PBE predicts that Au [Fm-3m] has a compression modulus of 140 GPa. In the lab, it shows a bulk modulus of 169 GPa (polycrystal, hard-drawn).